Ga$_{2}$SeS, I substitutional on Se in a sheet, substituted fraction x = 1/8 by LDA → M$_{tot}$ per cell 0.999 μ_B, largest single-site spin moment (m$_{max}$) 0.116 μ_B
strontium orthogermanate [P2$_{1}$/c], Pt substitutional on Ge, substituted fraction x = 1/4 by r2SCAN → M$_{tot}$ per cell 2 μ_B, largest single-site spin moment (m$_{max}$) 0.749 μ_B
Bi$_{2}$S$_{3}$O$_{12}$ [C2/c], H substitutional on O (site 1 of 6), substituted fraction x = 1/24 by vdW-DF-cx → M$_{tot}$ per cell 1 μ_B, largest single-site spin moment (m$_{max}$) 0.657 μ_B
ilmenite-type zinc metatitanate [R-3], Pd substitutional on Zn, substituted fraction x = 1/8 by PBEsol → M$_{tot}$ per cell 2 μ_B, largest single-site spin moment (m$_{max}$) 1.134 μ_B
W$_{2}$NaRb$_{3}$O$_{8}$ [P-3m1], P substitutional on O (2-fold site), substituted fraction x = 1/16 by Hartree-Fock → M$_{tot}$ per cell 1 μ_B, largest single-site spin moment (m$_{max}$) 0.489 μ_B
Ag$_{6}$SiSO$_{8}$ [I4$_{1}$/amd], Hf substitutional on Ag (4-fold site), substituted fraction x = 1/12 by LDA (remark: doubtful) → M$_{tot}$ per cell 0.001 μ_B, largest single-site spin moment (m$_{max}$) 0.000 μ_B
TaCr$_{3}$Ag$_{2}$S$_{8}$ [P2/m], neutral H at an interstitial site, supercell of 28 atoms by SOGGA (remark: not the ground state) → M$_{tot}$ per cell 19 μ_B, largest single-site spin moment (m$_{max}$) 2.857 μ_B
Pd7Ni [Fm-3m], neutral H interstitial, 32-atom cell by PBEsol (remark: doubtful) → M$_{tot}$ per cell 9.077 μ_B
FeLiRb$_{2}$F$_{6}$ [Fm-3m], Sn substitutional on Fe, substituted fraction x = 1/4 by SCAN+rVV10 → M$_{tot}$ per cell 14 μ_B, largest single-site spin moment (m$_{max}$) 4.108 μ_B
BaH$_{2}$At [Cm], neutral At vacancy (7-fold site), supercell of 32 atoms by PBEsol → M$_{tot}$ per cell 1 μ_B, largest single-site spin moment (m$_{max}$) 0.024 μ_B
AgYSrSTe$_{2}$ [Cmcm], neutral Y vacancy, supercell of 36 atoms by r2SCAN (remark: doubtful: the cell, or its vacuum, may be too small for this result) → M$_{tot}$ per cell 0.000 μ_B, largest single-site spin moment (m$_{max}$) 0.000 μ_B
Al$_{2}$MnTi [P4/mmm], neutral Ti vacancy, supercell of 32 atoms by PBEsol (remark: doubtful) → M$_{tot}$ per cell 19.05 μ_B
Al$_{4}$GaIn$_{3}$P$_{8}$ [Pm], neutral P vacancy (site 2 of 8), supercell of 32 atoms by LDA (remark: doubtful) → M$_{tot}$ per cell 0.001 μ_B, largest single-site spin moment (m$_{max}$) 0.000 μ_B
pentavanadium octasulfide [C2/m], La substitutional on vanadium (site 3 of 3), substituted fraction x = 1/10 by HISS → M$_{tot}$ per cell 16 μ_B, largest single-site spin moment (m$_{max}$) 1.933 μ_B
ilmenite nickel(II) titanate [R-3], Si substitutional on Ni, substituted fraction x = 1/8 by PBEsol (remark: not the ground state) → M$_{tot}$ per cell 12 μ_B, largest single-site spin moment (m$_{max}$) 1.391 μ_B
RuLaBa$_{2}$O$_{6}$ [P-1], neutral Ba self-interstitial, supercell of 30 atoms by r2SCAN (remark: not the ground state) → M$_{tot}$ per cell 7 μ_B, largest single-site spin moment (m$_{max}$) 1.504 μ_B